First-principles data

Q: What does r2SCAN meta-GGA give for an O vacancy with 2 Al in place of 2 Hf beside it near the interface of amorphous HfO2 on amorphous In2O3 (1.0 Å into the amorphous HfO2 from interface 1) (remark: one site in one model; shallow levels aren't counted)?
A: The equilibrium trap charge state with E_F at E_v of a-In2O3 is 2 e and the stable charge state at the CBM of amorphous In2O3 is 0.00 e.